First-principles data

an O dangling bond (backed by one Si) with added H near the interface of amorphous SiO2 on monolayer MoS2 (3.4 Å into the amorphous SiO2 from interface 2) was studied in HSE06+D3(BJ) (remark: one site in one model; shallow levels aren't counted; a lower structure may be missing), where its most stable charge state from VBM to CBM of ML MoS<sub>2</sub> equals 0.00 e.
Ir substituting for Zr (IrZr) in baddeleyite (zirconia) (total magnetization (μB): 0 for q = -1, 1 for q = -2) was studied in r²SCAN (remark: one charge is never the lowest (negative U); this method missed its lab check), where its transition level ε(−1/−2) measured from the VBM equals 3.69 eV and its transition level ε(−1/−2) measured down from the CBM equals 0.47 eV.
Ti at an interstitial site (Ti<sub>i</sub>) in zirconium silicate [I4<sub>1</sub>/amd] was studied in r2SCAN with HSE06 band edges (remark: a lower state may be missing), where its highest stable charge q equals 4 e.
Within r2SCAN+rVV10, the band of the skeletal bend at CH bonded to two C and Hf (the lower in wavenumber of 2 such; 4 modes per cell) at the reacting site after the step O-H* + HfCp2Me2 → O-Hf(C5H5)2Me* + CH4 on α-cristobalite SiO<sub>2</sub>(101) with a single-silanol density of 4.9 nm⁻² (cell area 1.6 nm²) (remark: not checked against measurements; the product may have lower forms) is found to have an IR band intensity per simulation cell (electric field along the surface normal) of 0.8 km/mol.
a free-standing (-111) film of 6 cation layers cut from monoclinic (P21/c) ZrO2 (with 2 H2O taken up on each face, doped with 2 Y for Zr and 1 O vacancy per 44 Å² cell, dopants in the second cation layer) was studied in r2SCAN on r2SCAN+rVV10 geometries (remark: the same calculation in r2SCAN+rVV10 missed its lab check), where its segregation energy of Y dopants from mid-film sites (negative if energetically favourable) equals -0.208 eV per Y.
an O vacancy with 2 N in place of 2 O beside it near the interface of monoclinic HfO2(001) on amorphous SiO2 (within monoclinic HfO<sub>2</sub>, 0.7 Å away from interface no. 1) was studied in HSE (remark: one site in one model; a metastable level; a nearby site is lower; a lower state of another sort isn't counted; this method missed its lab check), where its ε(+3/+2) − E<sub>VBM</sub> (monoclinic HfO<sub>2</sub>) equals 1.13 eV and its ε(+2/+1) − E<sub>VBM</sub> (monoclinic HfO<sub>2</sub>) equals 2.26 eV.
Within r²SCAN, silver at the coincidence-lattice interface between Ru(0001) and the O-terminated (0001) face of α-quartz SiO<sub>2</sub> (Ru-site substitutional solute 0.7 Å off the interface plane, 1 solute per 0.82 nm², 13:4 surface-cell ratio, 13.9° in-plane rotation, SiO<sub>2</sub> under -0.9% and -0.9% strain) (remark: not checked against measurements; an idealized interface, with no sites tried inside the SiO2) is found to have a segregation energy from substitutional solution in bulk ruthenium (negative when the solute is bound) of -1.31 eV.
Within LAK with a full core hole on r2SCAN geometries, an O atom (of a hydroxyl; neighbours Ga at 1.94 Å (which has 5 O), Ga at 2.03 Å (6 O), Zn at 2.10 Å (4 O); H at 0.973 Å; 0.97 Å from the defect) at interstitial H (charge +1; as a hydroxyl; nearest metals Ga at 2.5 Å, Zn at 2.6 Å, Zn at 2.7 Å, Ga at 2.8 Å and Zn at 3.0 Å) in amorphous Ga-Zn-O with Ga:Zn = 1:2 (remark: such values missed their lab check; a learned potential made the glass; includes a lasting rearrangement of the glass) is found to have an oxygen K-edge absorption threshold shift ΔE relative to the same atom in the absence of the defect of 1.58 eV and an O K-edge absorption centroid shift relative to the same atom without the defect of 0.61 eV.
A S–Pt defect pair (SSi–PtSi) in silicon (charge -1, spin 1/2, about Cs symmetry, nucleus: Si with 1 S at 2.20 Å and 3 Si at 2.32 to 2.39 Å, 3.73 Å from the atom with the most spin, mean of 2 alike) was studied in PBEsol on HSE06 geometries (remark: this charge is never the stable one; the isotropic part lacks core polarization), where its Fermi-contact hyperfine coupling a for silicon-29 equals -20.4 MHz and its ²⁹Si anisotropic hyperfine parameter b (with A∥ = a + 2b) equals -0.81 MHz.
Within DD-PBE0 on HSE06 geometries, a W–Li defect pair (WIn–LiZn) in IGZO [P2/m] (Ga and Zn ordered in rows, charge 0, spin 1, on the In site with 6 O at a mean 2.19 Å, about C1 symmetry, nucleus: In with 6 O at 2.14 to 2.23 Å, 3.33 Å from the atom with the most spin, mean of 2 alike) (remark: sensitive to the k-mesh; the isotropic part lacks core polarization) is found to have an A<sub>iso</sub>(¹¹⁵In) of 227 MHz and an anisotropic ¹¹⁵In hyperfine interaction constant b (A∥ = a + 2b) of 2.56 MHz.
Within r2SCAN + one-dimensional multiphonon theory with HSE06 coupling, Ca on Ga's site next to a vacancy of Ga in beta-Ga2O3 [C2/m] (on the Ga site with 4 O neighbours at a mean 1.84 Å and the Ga site with 6 O neighbours at a mean 2.00 Å, net spin 1 μB at charge +1 and 2 μB at charge 0) (remark: the same atoms are lower as another defect; the spin is unsure; may be a broken-symmetry spin state; the carrier changes its orbital on the way; the host also self-traps holes; from an extrapolated curve; such values missed their lab check badly, and real capture can be far faster) is found to have a hole capture cross section by direct multiphonon emission at room temperature for the defect in charge state 0 of 2.7e-17 cm².
The band of the bend of OH bonded to two Hf (mixed with the bend of CH bonded to two C and Hf; one mode per cell) at the reacting site after the step O-H* + HfCp2Cl2 → O-Hf(C5H5)2Cl* + HCl on hydroxylated monoclinic HfO<sub>2</sub>(-111) with terminal and bridging OH densities of 2.3 and 2.3 nm⁻² respectively (cell area 1.3 nm²) was studied in rev-vdW-DF2 (remark: such values missed their lab check in r2SCAN+rVV10; the product may have lower forms), where its harmonic vibrational frequency equals 972 cm-1.